| Crystal | Space group | Functional | Remark | ω_max(Γ) [cm⁻¹] |
|---|---|---|---|---|
| TaW6 | C2/m | EAM (force field) | without LO-TO splitting | 217 |